Computed values

[DFT-PBEsol] SmPt2Zn2 [P4/mmm]: spin polarisation near the Fermi level = 84.27 %